Calculated properties

Compound & Symmetry & System & Functional & Electron affinity [eV] \\
\hline
SbSeCl & C2/m & two-dimensional crystal, 1 layer & PBEsol+D3(BJ) & 4.86 \\